Task: estimate the PBEsol ΔSCF on r2SCAN+rVV10 geometries result for a C atom (in C4H11O2Si; bonded to 2 H, O and C; one of 2 alike) of the adsorbed product of the step O-Si(OEt)3* → O-SiH(OEt)2* + MeCH=O (earlier: Si(OEt)4 binds at O-H and loses OEt as EtOH) on α-cristobalite SiO2(101) with 4.9 single silanols per nm² (coverage 0.61 per nm²) (remark: its lab check passed, but had no case like this; the product may have lower forms).
Answer: binding energy E_b of the carbon 1s level with respect to the vacuum level of the surface without adsorbates (calibrated to one measured line) 292.31 eV

Task: estimate the r2SCAN ΔSCF on r2SCAN+rVV10 geometries result for a C atom (in a molecule with no bond to the surface; bonded to 2 H and 2 C) of intact adsorbed (2,4-dimethylpentadienyl)(ethylcyclopentadienyl)ruthenium on amorphous Al2O3 with 7.2 OH groups/nm² (adsorbed at a surface density of 0.90 × 10¹⁴ per cm²) (remark: its lab check passed, but had no case like this; one small patch, and a learned potential made the glass; the surface is metastable, as it has a lower form).
Answer: binding energy E_b of the carbon 1s level with respect to the vacuum level of the surface without adsorbates (calibrated to one measured line) 289.96 eV

Q: What does HSE06 ΔSCF on r2SCAN+rVV10 geometries give for a C atom (in C4F5; bonded to 2 F and C; C-F 1.32 to 1.33 Å, C-C 1.34 Å) of reacted hexafluorobutadiene (split into C4F5 (on O) and F (on Hf)) on aminated (001) surface of monoclinic HfO2 with 3.8 bridging NH2 and 3.8 bridging OH groups per nm² (adsorbed at a surface density of 0.95 × 10¹⁴ per cm²) (remark: its lab check passed, but had no case like this; the surface is metastable, as it has a lower form; other products may be lower)?
A: The binding energy E_b of the carbon 1s level with respect to the vacuum level of the surface without adsorbates (calibrated to one measured line) is 293.33 eV.

Task: estimate the PBEsol ΔSCF on r2SCAN+rVV10 geometries result for a C atom (bonded to 2 H, C and Si) of intact adsorbed Si(nPr)(OMe)3 on hydroxylated m-ZrO2(-111) at a bridging OH coverage of 4.5 nm⁻² (adsorbed at a surface density of 0.75 × 10¹⁴ per cm²) (remark: its lab check passed, but had no case like this; a bond of the surface opens).
Answer: binding energy E_b of the carbon 1s level with respect to the vacuum level of the surface without adsorbates (calibrated to one measured line) 289.27 eV